Calculated properties

isolated Cu adatom on Hf(0001) at an A step (square microfacet) by GGA-PBEsol (remark: the same calculation in r2SCAN+rVV10 missed its lab check on barriers) => hopping barrier on the upper terrace 0.154 eV, hopping barrier along the step's foot 0.440 eV, barrier for descending the step by a hop, from its upper edge 0.717 eV, Ehrlich-Schwoebel barrier by a hop (descent saddle less terrace saddle) 0.675 eV, barrier for descending the step by exchange, from its upper edge 0.778 eV, Ehrlich-Schwoebel barrier by exchange (descent saddle less terrace saddle) 0.736 eV
single Hf atom adsorbed at a close-packed step of Ni(100) by r2SCAN+rVV10 (remark: this method missed its lab check on barriers; the adatom is metastable, as it's lower once it enters or rearranges the surface) => hopping barrier on the upper terrace 0.621 eV, hopping barrier along the step's foot 0.347 eV, barrier for descending the step by a hop, from its upper edge 1.503 eV, Ehrlich-Schwoebel barrier by a hop (descent saddle less terrace saddle) 1.198 eV, barrier for descending the step by exchange, from its upper edge 0.625 eV, Ehrlich-Schwoebel barrier by exchange (descent saddle less terrace saddle) 0.320 eV